Calculated properties

Rb2KInF6 [I4/m] was studied in DD-PBE0, where its theoretical max. energy gap near EF equals 11.19 eV and its theoretical highest occupied to lowest unoccupied eigenvalue gap equals 11.19 eV.
Within LDA, neutral Ge on the Sn site (GeSn) in monoclinic ordered Sn0.125Ge0.625Si0.25 [Pm, #6] (supercell size: 32 atoms, reference: pure elements) (remark: doubtful: it includes the strain energy of another functional's geometry) is found to have a formation energy of -0.27 eV.
A (11-20)-oriented surface of hexagonal Zr4SiC2P [P-6m2, #187] (d_slab = 5.0 Å) was studied in HSE12, where its work function φ equals 3.35 eV.
Within PBEsol, a (110)-oriented surface of tetragonal FePtCu2 [P4mm, #99] (d_slab = 5.7 Å) is found to have a surface energy σ of 2.14 J/m^2.
A (100)-oriented surface of tetragonal Nb4W5 [I4/mmm, #139] (d_slab = 19.2 Å) was studied in HSE06, where its theoretical VBM–CBM gap equals 0.00 eV.
A Zn substitutional on Au (ZnAu) in rhombohedral AuCuF6 [R-3, #148] (on 1 of 4 sublattice sites) was studied in TM, where its theoretical highest occupied to lowest unoccupied eigenvalue gap equals 0.000 eV.
A (11-20)-oriented surface of rhombohedral Mg2Pd3Sn2 [R3m, #160] (d_slab = 6.7 Å) was studied in HSE06, where its work function φ equals 4.28 eV.
Within PBEsol, Cl substituting for Se in LiH2SeI [Pmma] (1 in 8) is found to have a lattice parameter a of 7.417 Å, a b lattice parameter of 4.231 Å, a c-axis length of 6.488 Å, an average of the 2 shortest interatomic distances from the doping site of 2.268 Å and a relative variation of the volume per atom of 0.905 %.
Within HSE06, a (100)-oriented surface of tetragonal Cs2HgSnTe4 [I-42m, #121] (d_slab = 4.5 Å) is found to have an electron affinity (EA) of 3.23 eV.
A (010)-oriented surface of monoclinic NaMn3O6 [C2/m, #12] (d_slab = 8.4 Å) was studied in SOGGA (remark: doubtful: it includes the strain energy of another functional's geometry), where its surface energy σ equals 1.26 J/m^2.
Within optB86b-vdW, the (100) surface of PdAu2In [I-4m2] (10.3 Å film) is found to have a work function φ of 4.84 eV.
Within r²SCAN+SOC, a neutral Ge vacancy defect (VGe) (4-fold site) in tetragonal MgLa2Ni4Ge3 [P-4m2, #115] (supercell size: 30 atoms, reference: pure elements) (remark: doubtful: it includes the strain energy of another functional's geometry) is found to have a formation energy of 3.30 eV.
Within HSE12, tetragonal La4CuZn [P4/mmm, #123] is found to have a D(E) averaged from about 0.2 eV below to about 0.2 eV above EF of 0.620 states/eV per atom.
The (010) surface of MgCdS2 [Pmmn] (13.2 Å film) was studied in PBEsol, where its valence band maximum below the vacuum level equals 5.31 eV.
A (010)-oriented surface of orthorhombic OsTe2 [Pnnm, #58] (d_slab = 9.6 Å) was studied in LDA (remark: doubtful: it includes the strain energy of another functional's geometry), where its surface energy σ equals 1.37 J/m^2.
Within PBEsol, MgIrZn [Imma] is found to have a D(E) averaged from about 0.4 eV below to about 0.4 eV above EF of 0.560 states/eV per atom, a modulus of rigidity (Hill average) of 66.45 GPa, a VRH Young's modulus of 172.5 GPa and a Poisson's ratio (Hill) of 0.298.
Within optB88-vdW, tetragonal MgAg2SiSe4 [I-42m, #121] is found to have a modulus of rigidity (Hill average) of 11.72 GPa, a VRH Young's modulus of 32.75 GPa, an elastic stiffness constant C11 of 61.52 GPa and an elastic stiffness constant C12 of 47.63 GPa.
A Cl substitutional on Se (ClSe) (next to 3 Mg and 1 Zn) in trigonal MgZn5S4Se2 [P3m1, #156] (on 1 of 6 sublattice sites) was studied in r²SCAN, where its lattice parameter a equals 3.909 Å, its c-axis length equals 19.39 Å, its average of the 4 shortest interatomic distances from the doping site equals 2.665 Å and its relative variation of the volume per atom equals 1.493 %.
A P substitutional on Se (PSe) (site 2 of 2) in orthorhombic Cd2Zn2SSe3 [Amm2, #38] (on 1 of 12 sublattice sites) was studied in PBEsol, where its ΔE_sub equals 1.93 eV.
Within HSE06, a (100)-oriented surface of monoclinic Ti2Nb3Ru5 [C2/m, #12] (d_slab = 6.5 Å) is found to have a work function φ of 3.58 eV.
Within r²SCAN, Zn substituting for Fe in FePt5 [P-62m] (1 in 6) is found to have a D(E) averaged from about 0.4 eV below to about 0.4 eV above EF of 0.917 states/eV per atom, a spin polarisation of the electronic states near the Fermi level of -16.38 %, a total spin magnetic moment of the cell of 27.68 μ_B and a maximum spin magnetic moment on a single atom of 3.570 μ_B.
A neutral Ca vacancy defect (VCa) in rhombohedral Ca3GeN3 [R-3, #148] (28 atoms per supercell) was studied in LC-ωPBE, where its theoretical max. energy gap near EF equals 5.406 eV and its theoretical highest occupied to lowest unoccupied eigenvalue gap equals 5.406 eV.
The (11-20) surface of Zr2GaN [R3m] (4.8 Å film) was studied in HISS (remark: doubtful: it includes the strain energy of another functional's geometry), where its surface energy σ equals 1.93 J/m^2.
Li2MnF5 [C2/c] was studied in DD-r²SCANH, where its theoretical max. energy gap near EF equals 7.601 eV, its theoretical highest occupied to lowest unoccupied eigenvalue gap equals 7.601 eV and its maximum spin magnetic moment on a single atom equals 3.537 μ_B.
orthorhombic ScUCu4Si4 [Imma, #74] was studied in PET-OMat-S (machine-learned potential), where its Γ-point frequency of the computational cell's topmost phonon branch equals 400.6 1/cm and its UCu2Si2–ScCu2Si2 mixing energy (P4/nmm endmembers as reference) equals 5.552 meV per atom.
LaCr2P2 [I4/mmm] was studied in rMS-RPBEl, where its D(E) averaged from about 0.2 eV below to about 0.2 eV above EF equals 0.834 states/eV per atom, its spin polarisation of the electronic states near the Fermi level equals 36.58 % and its maximum spin magnetic moment on a single atom equals 1.245 μ_B.
Within HSE06, the (100) surface of MnZn2N3 [Cmc21] (14.1 Å film) (remark: not the ground state) is found to have a magnetization M of 0.33 μ_B/atom.
Within BLYP, a (11-20)-oriented film of TiSe (thickness ≈ 8 Å) is found to have a D(E) averaged from about 0.2 eV below to about 0.2 eV above EF of 0.856 states/eV per atom.
Se substituting for O (4-fold site) in Mg2BiPO6 [Cmcm] (1 in 24) was studied in PBEsol, where its ΔE_sub equals 4.48 eV.
Ga substituting for Si (site 1 of 2) in Mo4Co4GeSi3 [C2] (1 in 9) was studied in HSE06, where its ΔE_sub equals 1.02 eV.
Within r²SCAN+D3(BJ)-ATM, 2H-VSe2 is found to have a maximum spin magnetic moment on a single atom of 1.107 μ_B and a μ_orb of the most magnetic element of -0.009 μ_B.
Within PBEsol, neutral Ge on the C site (GeC) (site 1 of 4) in trigonal ordered Ge1.75Si0.25C [P3m1, #156] (supercell size: 36 atoms, reference: pure elements) is found to have a formation energy of -0.63 eV.